Calculated properties

Q: What does DFT (r2SCAN) give for ordered Sr0.25Ba0.75Au (space group #156)?
A: The C33 is 20.41 GPa, the C44 is 3.92 GPa, the Poisson's ratio (Voigt–Reuss–Hill average) is 0.343, the polycrystalline longitudinal sound velocity is 2.166 km/s, the polycrystalline transverse sound velocity is 1.058 km/s and the θD from elastic constants is 103.2 K.